First-principles data

Cd4S3Se in Pmm2; r2SCAN meta-GGA; length of lattice vector a 4.201 Å; b lattice parameter 8.406 Å; cell parameter along the c axis 5.937 Å
Bi3SbSeTe5 in Cm, (010) face, 8.6 Å thick; PBEsol+D3; VBM depth below vacuum 4.60 eV
YGaAlN3 in P21; SevenNet-0 (machine-learned potential); K_0 148 GPa
tungsten diphosphide in Cmc21, (010) face, 16.7 Å thick; GGA-PBEsol; γ_surf 1.71 J m⁻²
Sc5GaN6 in C2/m, (100) surface, 20.3 Å film; PET-MAD-S 1.6+D3(BJ) (machine-learned potential); γ_surf 1.68 J m⁻²
YScInN3 in P3m1; PBE0; calculated widest band gap in the vicinity of the Fermi level 2.932 eV; calculated energy separation between the highest filled and lowest empty states 2.932 eV
CsYHgSe3 in Cmcm, (110) face, 8.1 Å thick; r2SCAN meta-GGA; electron affinity (EA) 2.83 eV
matlockite-type SrFBr, (100) face, 8.4 Å thick; GGA-PBEsol; γ_surf 0.46 J m⁻²